First-principles data

Compound & Space group & Case & Functional & Remark & Energy of formation [eV] \\
\hline
ZrVMn$_4$ & F-43m, #216 & neutral vanadium on the Mn site, relative to the pure elements, supercell of 24 atoms & PET-OMat-S (machine-learned potential) & - & 0.02 \\
Au5Ag2In6Sb2 & P1 & neutral In-on-Sb antisite (4-fold site), 30-atom cell, from the pure elements & HSE06 & doubtful: it includes the strain energy of another functional's geometry & -0.45 \\